DFT results

compound; symmetry; case; functional; result
ScPdSi; P31m; neutral Pd vacancy, 27-atom cell; DFT-HSE06; DOS near E_F (about ±0.4 eV) 0.403 states/eV per atom
Pt₅GaBi; P4/mmm; As(Bi), substituted fraction x = 1/4; LDA (VWN); DOS near E_F (about ±0.4 eV) 0.381 states/eV per atom
Al₈Si; I4/mmm; -; DFT-r2SCAN; DOS near E_F (about ±0.4 eV) 0.381 states/eV per atom
Ru₂IrCo₂; R3m; Au(Co) (next to 6 Co and 6 Ru), 7.14% Au-doped; DFT-r2SCAN; "DOS near E_F (about ±0.4 eV) 1.069 states/eV per atom; degree of spin polarisation around E_F -16.49 %; net spin magnetization integrated over the cell 31.51 Bohr magnetons; maximum local spin moment 2.021 Bohr magnetons"
HfNb7Al2C6; P3m1; Hg substituting for Al (next to 6 Al and 6 Nb), 25% Hg; rSCAN; DOS near E_F (about ±0.4 eV) 0.261 states/eV per atom
Ca4Mg3; R-3; neutral Ca-on-Mg antisite, 28-atom cell; SCAN+rVV10; DOS near E_F (about ±0.4 eV) 0.874 states/eV per atom
Ta3W2Mo; Pm; -; DFT-PBEsol; DOS near E_F (about ±0.4 eV) 0.734 states/eV per atom
RhCuNi₂Pd₂; I4mm; -; DFT-PBEsol; "DOS near E_F (about ±0.4 eV) 1.405 states/eV per atom; degree of spin polarisation around E_F -14.96 %; maximum local spin moment 0.661 Bohr magnetons; mixing enthalpy with respect to P4/mmm RhNi₃Pd₂ and P4/mmm RhCu₃Pd₂ -5.804 meV per atom"
Co2In3; P-3m1; neutral Co vacancy, 30-atom cell; HISS; "DOS near E_F (about ±0.4 eV) 0.244 states/eV per atom; degree of spin polarisation around E_F -22.35 %; maximum local spin moment 1.926 Bohr magnetons"
mitrofanovite Pt₃Te₄; -; -; DFT-PBEsol; DOS near E_F (about ±0.4 eV) 0.339 states/eV per atom
fluorite-type PtIn₂; -; Hf(Pt), substituted fraction x = 1/8; vdW-DF-C09; DOS near E_F (about ±0.4 eV) 0.428 states/eV per atom
TaIr₂Ga; P4/mmm; -; r2SCAN+SOC; DOS near E_F (about ±0.4 eV) 0.408 states/eV per atom